First-principles data

## first transition state in the aqueous cleavage of the Ge-H bond of Ge(OH)3-H by OH⁻, 3 further explicit waters, etchant at 1 mol/L, associative path; at this point: Ge-O forms and H transfer
ωB97M-V/SMD//B3LYP-D4 results
Ge-H Wiberg bond order (bond to the leaving group): 0.85
intrinsic atomic orbital charge on the central Ge: 1.46 e
intrinsic atomic orbital charge on the leaving H: -0.15 e
Ge-O Wiberg bond order (forming bond): 0.29

## the transition state in the aqueous oxidation of the Ge-H bond of GeH2(GeH3)-H (a cluster model of germanium) by peracetic acid, 3 further explicit waters, etchant at 1 mol/L, one-step oxidation; at this point: Ge-O forms, H-O forms, Ge-H breaks, O-O breaks and 2 H transfers
ωB97M-V/SMD//B3LYP-D4 results
remark: probably too high, as this functional overestimates saddles with a long O-O bond
Ge-H Wiberg bond order (bond to the leaving group): 0.67
intrinsic atomic orbital charge on the central Ge: 0.33 e
intrinsic atomic orbital charge on the leaving H: 0.01 e
Ge-O Wiberg bond order (forming bond): 0.12

## the second transition state in the aqueous oxidation of the Ge-H bond of Ge(OH)3-H by HO2⁻, 3 further explicit waters, etchant at 1 mol/L, multistep oxidation; at this point: H-O forms, Ge-H breaks and O-O breaks
ωB97M-V/SMD//B3LYP-D4 results
remark: probably too high, as this functional overestimates saddles with a long O-O bond
Ge-H Wiberg bond order (bond to the leaving group): 0.53
intrinsic atomic orbital charge on the central Ge: 1.53 e
intrinsic atomic orbital charge on the leaving H: -0.05 e

## the transition state in the aqueous cleavage of the Ge-H bond of Ge(SiH3)2(OH)-H (a cluster model of SiGe) by HF2⁻, 3 further explicit waters, etchant at 1 mol/L, direct path with no adduct; at this point: Ge-F forms, Ge-H breaks and H transfer
ωB97M-V/SMD//B3LYP-D4 results
Ge-H Wiberg bond order (bond to the leaving group): 0.40
intrinsic atomic orbital charge on the central Ge: 0.73 e
intrinsic atomic orbital charge on the leaving H: -0.30 e
Ge-F Wiberg bond order (forming bond): 0.37

## intermediate in the aqueous cleavage of the Ge-H bond of Ge(SiH3)2F-H (a cluster model of SiGe) by water, 3 further explicit waters, in pure water, associative path; at this point: adduct
ωB97M-V/SMD//B3LYP-D4 results
Ge-H Wiberg bond order (bond to the leaving group): 0.94
intrinsic atomic orbital charge on the central Ge: 0.50 e
intrinsic atomic orbital charge on the leaving H: -0.08 e
Ge-O Wiberg bond order (new bond): 0.16

## the intermediate in the aqueous cleavage of the Ge-H bond of Ge(SiH3)2F-H (a cluster model of SiGe) by HF, 3 further explicit waters, etchant at 1 mol/L, associative path; at this point: adduct
ωB97M-V/SMD//B3LYP-D4 results
Ge-H Wiberg bond order (bond to the leaving group): 0.94
intrinsic atomic orbital charge on the central Ge: 0.56 e
intrinsic atomic orbital charge on the leaving H: -0.09 e

## the first transition state in the aqueous cleavage of the Ge-H bond of Ge(GeH3)2(OH)-H (a cluster model of germanium) by OH⁻, 3 further explicit waters, etchant at 1 mol/L, associative path; at this point: Ge-O forms and H transfer
ωB97M-V/SMD//B3LYP-D4 results
Ge-H Wiberg bond order (bond to the leaving group): 0.94
intrinsic atomic orbital charge on the central Ge: 0.57 e
intrinsic atomic orbital charge on the leaving H: -0.09 e
Ge-O Wiberg bond order (forming bond): 0.12

## fourth transition state in the aqueous oxidation of the Ge-H bond of GeF3-H by HO2⁻, 3 further explicit waters, etchant at 1 mol/L, multistep oxidation; at this point: 2 H transfers
ωB97M-V/SMD//B3LYP-D4 results
Ge-H Wiberg bond order (bond to the leaving group): 0.83
intrinsic atomic orbital charge on the central Ge: 1.50 e
intrinsic atomic orbital charge on the leaving H: -0.18 e

## GeH(GeH₃)F–H species in the aqueous phase, before any attack on the bond shown by the dash
ωB97M-V/SMD//B3LYP-D4 results
Ge-H Wiberg bond order (bond to the leaving group): 0.94
intrinsic atomic orbital charge on the central Ge: 0.77 e
intrinsic atomic orbital charge on the leaving H: -0.10 e
HOMO energy: -9.987 eV
LUMO energy (may be a diffuse state): 1.102 eV